Simulation summary

Q: What does DFT-r2SCAN give for orthorhombic AgEu (#62)?
A: The mean atoms-in-molecules (AIM) charge on Eu is 1.16 e and the mean atoms-in-molecules (AIM) charge on Ag is -1.16 e.

Q: What does DFT-r2SCAN give for orthorhombic Sn4Pd2Mg5 (#55)?
A: The ρλ product along the least favorable axis is 26.8 ×10⁻¹⁶ Ω m².

Q: What does DFT-r2SCAN give for monoclinic Hf6C2ON3 (#12)?
A: The EFG Vzz (C) is -0.20 ×10²¹ V/m², the ηQ(C) is 0.61, the EFG Vzz (O) is 0.73 ×10²¹ V/m², the ηQ(O) is 0.48, the O NQCC (absolute value) is 0.451 MHz and the highest-frequency O NQR line is 0.130 MHz.

Q: What does DFT-r2SCAN give for orthorhombic Ru5Sc6As (#71)?
A: The As 4p PDOS per atom integrated over occupied states is 3.9 and the mean energy of the filled arsenic 4p states measured from the Fermi level is -4.01 eV.

Task: estimate the r2SCAN+rVV10 result for monoclinic Y4SbTe2Se (#10).
Answer: E_form -1.7 eV/atom

Task: estimate the DFT-r2SCAN result for tetragonal Sn4AuMg3Ba2 (#115).
Answer: PDOS(EF) of barium 5d orbitals per eV per atom of Ba 0.28, PDOS(EF) of gold 5d orbitals per eV per atom of Au 0.16, PDOS(EF) of tin 5s orbitals per eV per atom of Sn 0.027 and PDOS(EF) of tin 5p orbitals per eV per atom of Sn 0.51

Q: What does DFT-r2SCAN give for orthorhombic Ga2PdLaGe (#44)?
A: The CIE L* is 79, the redness (a*) is -1, the b* coordinate in CIELAB colour space is -1 and the chroma in the CIE L*a*b* colour space is 1.

Q: What does DFT-r2SCAN give for L21 GaTaNi2?
A: The interband contribution to ε2 at 3 eV is 15 and the interband contribution to ε2 at 5 eV is 13.